Computed values

compound & symmetry & method & remark & ΔE_f [eV/atom] \\
\hline
Zn2InAlO5 & P63/mmc & RPBE & doubtful: it includes the strain energy of another functional's geometry & -1.74 \\